{"formula": "Hf5Te4", "sg": "I4/m", "xc": "r2SCAN", "a-axis lattice constant [Å]": 10.73, "length of lattice vector c [Å]": 3.786}
{"formula": "In₅GaTe₄Se₂", "sg": "P3m1", "xc": "r2SCAN", "a-axis lattice constant [Å]": 4.277, "length of lattice vector c [Å]": 21.12}
{"formula": "Ni₂AuSn₄", "sg": "R-3m", "case": "Zn(Au) center, 1 in every 4 substituted", "xc": "r2SCAN", "a-axis lattice constant [Å]": 4.248, "length of lattice vector c [Å]": 26.39, "average distance from the dopant site to its 8 nearest neighbors [Å]": 2.790, "volume change per atom [%]": -0.257}
{"formula": "Ti2Ag", "sg": "I4/mmm", "experimental value": "a = 2.95 Å (MoSi2 type (C11b))", "xc": "r2SCAN", "a-axis lattice constant [Å]": 2.932, "length of lattice vector c [Å]": 11.92}
{"formula": "AlB₄P₃As₂", "sg": "R3m", "xc": "r2SCAN", "a-axis lattice constant [Å]": 3.394, "length of lattice vector c [Å]": 42.42}
{"formula": "Fr₄OCl₂", "sg": "I4/mmm", "case": "N(O) center, 1 in every 5 substituted", "xc": "r2SCAN", "a-axis lattice constant [Å]": 5.855, "length of lattice vector c [Å]": 18.00, "average distance from the dopant site to its 6 nearest neighbors [Å]": 3.000, "volume change per atom [%]": 0.230}
{"formula": "In₂Ga₄P₅Sb", "sg": "Cm", "xc": "PBEsol", "a-axis lattice constant [Å]": 13.30, "lattice constant b [Å]": 4.022, "length of lattice vector c [Å]": 11.41}
{"formula": "tetragonal ADA (H₆AsNO₄)", "case": "P(N) center, 1 in every 4 substituted", "xc": "r2SCAN", "a-axis lattice constant [Å]": 7.770, "length of lattice vector c [Å]": 7.904, "average distance from the dopant site to its 4 nearest neighbors [Å]": 1.407, "volume change per atom [%]": 6.403}
{"formula": "Pd₃In₇", "sg": "Im-3m", "case": "Ga(Pd) center, 1 in every 12 substituted", "xc": "r2SCAN", "a-axis lattice constant [Å]": 9.529, "average distance from the dopant site to its 9 nearest neighbors [Å]": 2.900, "volume change per atom [%]": 0.936}
{"formula": "MgAg₂Ga₅", "sg": "Pbam", "case": "Zn(Ga) center (site 2 of 3), 1 in every 20 substituted", "xc": "PBEsol", "a-axis lattice constant [Å]": 5.449, "lattice constant b [Å]": 13.19, "length of lattice vector c [Å]": 3.864, "average distance from the dopant site to its 12 nearest neighbors [Å]": 2.884, "volume change per atom [%]": -0.541}
{"formula": "LiTlSe₂", "sg": "I-42d", "case": "Ga(Tl) center, 1 in every 8 substituted", "xc": "r2SCAN", "a-axis lattice constant [Å]": 6.001, "length of lattice vector c [Å]": 11.90, "average distance from the dopant site to its 4 nearest neighbors [Å]": 2.423, "volume change per atom [%]": -1.881}
{"formula": "Ba₂RhNi₂", "sg": "R-3m", "xc": "PBEsol", "a-axis lattice constant [Å]": 4.230, "length of lattice vector c [Å]": 27.57, "volumetric mass density [g/cc]": 5.771, "avg. NN distance rNN [Å]": 2.571, "shortest nearest-neighbor distance [Å]": 2.463}